According to optB88-vdW//r²SCAN+rVV10, the reaction Ru(cymene)(chd) → Ru(cymene)* + chd* (Ru(cymene)(chd) = (1,3-cyclohexadiene)(p-cymene)ruthenium) on bare Ru(0001) slab (surface cell area 1.01 nm²) (remark: not checked against measurements) has a reaction energy (from the separated reactants to the adsorbed products, with the surface annealed) of -3.72 eV.

According to optB88-vdW//rev-vdW-DF2, the dissociation of adsorbed CH2CCH into adsorbed CHCCH and H on Mo(111) (remark: not checked against measurements) has a reaction energy (each species adsorbed separately) of -0.11 eV.

According to rev-vdW-DF2//r²SCAN+rVV10, the reaction F* + HfCl4 → Cl* + HfFCl3 on F-terminated amorphous SiO2 (4.1 F nm⁻²) (surface cell area 1.45 nm²) (remark: not checked against measurements; one patch of a glass that a learned potential made; the slab has a lower form) has a reaction energy (from the separated reactants to the adsorbed products) of 0.03 eV, a reaction energy (from the separated reactants to the separated products) of 0.28 eV and a desorption energy of the gaseous product of 0.25 eV.

According to optB88-vdW//rev-vdW-DF2, the dissociation of adsorbed NBN into adsorbed BN and N on Rh(211) (remark: not checked against measurements) has a reaction energy (each species adsorbed separately) of -0.52 eV.